compound & case & theory & remark & log10 of the reverse rate constant in s⁻¹ at 300 °C, per site at unit coverages & log₁₀ of the reaction probability per gas-surface collision at 300 °C, without blocking by the layer \\
\hline
Ir(CH$_{2}$CHCH$_{2}$)$_{3}$* dissociation into Ir(CH$_{2}$CHCH$_{2}$)$_{2}$* and CH$_{2}$CHCH$_{2}$* on Ir(111) with 3.7 preadsorbed CH$_{3}$C per nm² & slab area 1.61 × 10⁻¹⁴ cm² per cell & harmonic transition-state theory on RPBE//rev-vdW-DF2 & - & -12.7 & -25.3 \\
Si$_{3}$H$_{8}$* → SiH$_{3}$SiH$_{2}$SiH$_{2}$* + H* on Ni/Si-terminated NiSi(111) with 1.9 (EtCp) per nm² already adsorbed & slab area 1.54 × 10⁻¹⁴ cm² per cell & harmonic transition-state theory on RPBE//rev-vdW-DF2 & a lower path, on which other bonds change too, may exist & -5.3 & -17.7 \\